[DFT-r2SCAN] amorphous In-Ga oxide (In:Ga = 1:1), In atom (bonded to 5 O; 3.76 Å from the defect) at an O vacancy holding one H (charge -1; as H on metal; the missing O was bonded to 1 In and 3 Ga; nearest metals In at 1.5 Å, Ga at 1.7 Å, Ga at 2.1 Å, Ga at 2.7 Å and Ga at 3.0 Å) (remark: not checked against measurements; a learned potential made the glass; metals trap two of the electrons, and in HSE06 such forms are almost never as stable as charge +1; includes a lasting rearrangement of the glass; without the cell's charged background, about 0.2 eV higher per unit of positive charge; with the core hole its sign may differ): In 1s binding energy shift in the initial-state approximation, relative to the In mean in the pristine film = 0.22 eV, initial-state contribution to the In 1s binding energy shift, referenced to the same atom with no defect present = -0.02 eV
[r2SCAN on rescaled RPBE geometries] Ni (Fm3̄m), sulfur in an interstitial position (Sᵢ), ferromagnetic host, exposed to H₂S and H₂ at 1 bar each, provided no compound precipitates (remark: not checked against measurements; this functional tends to overestimate metals' moments): log₁₀ solubility of S (S/host atomic ratio) at 100 °C = -39.1, log₁₀ solubility of S (S/host atomic ratio) at 400 °C = -23.0, log₁₀ solubility of S (S/host atomic ratio) at 800 °C = -15.4
[DFT-HSE06] monoclinic HfO₂, calcium–niobium complex (Ca_Hf–Nb_Hf), charge -2, spin 1/2, about C1 symmetry, nucleus: Hf with 7 O at 2.05 to 2.24 Å, 3.41 Å from the atom with the most spin: spin-up minus spin-down electron count in the atom's Voronoi cell = 0.005 electrons, atomic d spin population ρd (PAW sphere) = 0.005 electrons
[binary-encounter-Bethe (BEB) theory on G0W0 levels//ωB97X-D3(BJ)] gaseous ZnMe(nBu), name: butyl(methyl)zinc (remark: not checked against measurements): position of the maximum in the electron ionisation cross-section = 76 eV
[DFT-r2SCAN] zircon-type HfSiO₄, aluminum interstitial migration, path: the lowest for long-range travel, charge +1 (remark: a rival form or path lies close; not checked against measurements): lowest principal component of the activation elastic dipole tensor, transition state minus the orientation average of the ground state (positive if the crystal expands) = -14.7 eV, middle principal value of the elastic dipole difference between the transition state and the orientational average of the ground state, positive for expansion = -2.0 eV, largest eigenvalue of ΔPij = Pij(saddle) − ⟨Pij(ground state)⟩ averaged over orientations (positive for lattice expansion) = 8.6 eV
[LAK on r2SCAN geometries] amorphous oxide with a metal composition of In:Ga:Zn = 1:1:2, H atom (neighbours Ga at 1.55 Å (which has 3 O), In at 2.09 Å (3 O); nearest O at 2.81 and 2.84 Å) at an O vacancy holding one H (charge -1; as H on metal; the missing O was bonded to 1 In, 1 Ga and 1 Zn; nearest metals Ga at 1.7 Å, In at 2.2 Å, Zn at 2.4 Å, Zn at 3.1 Å and Zn at 3.2 Å) (remark: such values missed their lab check, which had only other elements; a learned potential made the glass; it may ionize in a larger cell; metals trap two of the electrons, and in HSE06 such forms are almost never as stable as charge +1): electric quadrupole coupling constant C_Q of the ²H nucleus = 0.100 MHz, η (EFG) = 0.05
[ωB97X-D3(BJ)] gaseous Hf(Si(CH3)(OSiH3)2)(MeCp)2(CH3): dipole moment = 4.48 D
[r2SCAN+rVV10] α-cristobalite SiO₂(101) surface with 4.9 single silanol groups per nm², band of the O-H stretch of weakly hydrogen-bonded OH bonded to Si (2 modes per cell) at the reacting site after the step O-SiMe3* + ZrCl4 → O-ZrCl3* + SiMe3Cl (earlier: SiMe3(NMe2) binds at O-H and loses NMe2 as HNMe2), 1.6 nm² supercell (remark: such values missed their lab check in r2SCAN+rVV10; the product may have lower forms; rough for a hydrogen-bonded group): anharmonic wavenumber ν̃_anh (Morse approximation) = 3592 cm⁻¹
[ωB97X-D3(BJ)] gaseous CoH(Me-amd), Me-amd: N,N'-dimethylacetamidinate: dipole moment = 4.06 D
[DFT-r2SCAN] Mg in hcp Ru at the symmetric tilt grain boundary with boundary plane (112̄2) and rotation axis [11̄00], solute on the Ru site 2.3 Å away from the interface plane, boundary area of 0.95 nm² per solute atom (remark: this method missed its lab check): E_seg relative to a substitutional site in bulk Ru (negative if bound) = -0.19 eV
[harmonic transition-state theory on RPBE//rev-vdW-DF2] CH₃NCH₂* → CH₃NCH* + H* on the Sc/Si-terminated ScSi(010) surface (lattice constants c < a < b): log10 kf(200 °C) in s⁻¹ = 6.0, log10 kf(300 °C) in s⁻¹ = 7.3, log10 kf(400 °C) in s⁻¹ = 8.2, log10 kb (s⁻¹ per site, unit coverages) at 300 °C = 8.9, log10 of the reactive sticking coefficient at 300 °C = -0.4
[ωB97M-V/SMD//B3LYP-D4 with 12 explicit outer waters] ligand exchange [Ru(OH)₄(H₂O)₂] + C₂H₈O₇P₂ → [Ru(C₂H₅O₇P₂)(OH)(H₂O)₂] + 3 H₂O in water, ligand, in any protonation state: 1-hydroxyethane-1,1-diphosphonate (remark: not checked against measurements, and ωB97M-V/SMD's mean absolute error on binding constants is 2.5 log units): log K value for the reaction at 25 °C = 9.5, ΔG°_rxn(25 °C) = -54.0 kJ/mol
[DFT-HSE06] O vacancy near the monoclinic-ZrO₂(001)/amorphous-SiO₂ interface, site bonded to 3 Zr atoms, 1.8 Å on the monoclinic ZrO₂ side of interface 2 (remark: one site in one model; shallow levels aren't counted): preferred charge state with EF at the top of the valence band of monoclinic ZrO₂ = 2 e, most stable charge state with the Fermi level at the conduction-band minimum of monoclinic ZrO₂ = 0.00 e
[RPBE//r2SCAN+rVV10] LaF₃(0001) surface, ligand transfer F* + B(NMe2)3 → NMe2* + BF(NMe2)2, which hands NMe2 to a top La atom (originally bonded to 9 F), surface unit cell of 1.33 nm² (remark: not checked against measurements): adsorption energy before reaction (negative if bound) = 0.61 eV
[r2SCAN+rVV10] otherwise H-passivated diamond(001)-2×1, reaction BH2* → BH* + H* (decomposition of an adsorbed fragment; the group's H moves to a surface C atom that is bonded to its site) at the two atoms of one dimer (C-BH2 and bare C), surface cell area 1.01 nm² (remark: this method missed its lab check on barriers; the surface rearranged as it relaxed): activation energy Ea = 1.16 eV
[LC-ωPBE-D3(BJ)/SMD//B3LYP-D4] Ge-N bond breaking by aqueous HF etchant on surface-oxidized Ge nitride (surface cluster model GeF₃-NH₂), 3 additional explicit water molecules, 1 M etchant, associative mechanism (remark: this method missed its lab check): Gibbs free energy of the reactant complex relative to the separated reactants at 25 °C = 31.2 kJ/mol, G_rel of the 1st intermediate (adduct, T = 25 °C, referenced to separated reactants) = -19.8 kJ/mol, Gibbs free energy change from the isolated reactants to the second transition state (involving 2 H transfers) at 25 °C = -18.3 kJ/mol, ΔG of the second intermediate vs. separated reactants (adduct, 25 °C) = -48.5 kJ/mol, Gibbs free energy of TS3 (Ge-O bond formation) relative to the separated reactants at 25 °C = -36.9 kJ/mol, G(INT3, adduct) − G(separated reactants) at 25 °C = -97.6 kJ/mol